DFT results

crystal & space group & theory & result \\
\hline
La$_{3}$YCr$_{4}$O$_{16}$ & P1 & r²SCAN+U & crystallographic density D$_{x}$ 5.02 g/cm3; formation energy ΔE$_{cp}$ relative to the most competing phases 21 meV atom⁻¹ \\
Zr4O5N2 & Aea2 & DFT (r2SCAN) & total magnetic moment per atom 0.00 Bohr magnetons per atom \\
LuNi$_{7}$O$_{12}$(310) & Im-3 & DFT (r2SCAN) & surface energy σ 1.72 J/m² \\
ordered Rb$_{1.5}$K$_{0.5}$LiFeF$_{6}$ & R3m & DFT (r2SCAN) & incompressibility 46 GPa \\